At the DFT-LDA level, NiFe₂Co [P4mm, no. 99] (remark: doubtful: it includes the strain energy of another functional's geometry) shows an enthalpy of formation of 0.10 eV/atom.
At the MS2 level, lithium indium sulfide (LiInS₂) [P3m1, no. 156] (remark: doubtful: it includes the strain energy of another functional's geometry) shows an enthalpy of formation of -0.70 eV/atom.